A Zn atom (bonded to 4 O; to 5 O without the defect; 3.99 Å from the defect) at interstitial H (charge -1; as H on metal; nearest metals Ga at 1.6 Å, Zn at 1.8 Å, Zn at 2.9 Å, Zn at 3.2 Å and Zn at 3.3 Å) in amorphous InGaZnO4 was studied in DFT-r2SCAN (remark: not checked against measurements; a learned potential made the glass; the structure isn't a minimum in HSE06; usually not the lowest form at this charge; without the cell's charged background, about 0.2 eV higher per unit of positive charge; with the core hole its sign may differ), where its initial-state Zn 1s binding energy relative to the average for zinc in the defect-free film equals 0.01 eV and its initial-state Zn 1s core-level shift (CLS) from the same atom's binding energy in the pristine structure equals 0.00 eV.